| compound | space group | functional | result |
|---|---|---|---|
| Mg3Fe2O5 | P-1 | r2SCAN+U | hole mass (along [1−10]) 4.9 m_e |
| NiPt₉Ga₂ | P4/mmm | DFT-r2SCAN | mean Bader charge (Ni) 0.59 e; mean Bader charge (Pt) -0.29 e; mean Bader charge (Ga) 1.00 e |
| Ba₂Mg₁₂Ge₇ | P3̄ | r2SCAN shifted to the HSE06 gap | refractive index at 589 nm (across c) 5.18; refractive index at 589 nm (along c) 5.19 |
| TlLa2NiO6 | P21/c | r2SCAN+U | mean spins with what they induce (Ni) 1 μB |
| CoTaS₄ | Pmn2₁ | r2SCAN+rVV10 | shear modulus 25.5 GPa; Young's modulus 64.3 GPa; Poisson ratio 0.26; density 5.54 g/cm³; hydrostatic bulk modulus 32.9 GPa; universal anisotropy index 7.9 |
| Ti3Ni2 | Pmmm | DFT-r2SCAN | energy of formation -0.3 eV per atom |
| TmNi₄Au | F4̄3m | DFT-r2SCAN | net moment without 4f moments 1.32 μB per formula unit; magnetisation without 4f moments 0.19 T; spin polarisation at Fermi level percent without 4f moments -67 |
| ZnPbP14 | Pnma | DFT-r2SCAN | field gradient Vzz (Zn) 2.57 ×10²¹ V/m²; field gradient's asymmetry (Zn) 0.93; quadrupole coupling size (Zn) 7.60 MHz; highest NQR line (Zn) 2.03 MHz; field gradient Vzz (Pb) -34.0 ×10²¹ V/m²; field gradient's asymmetry (Pb) 0.07 |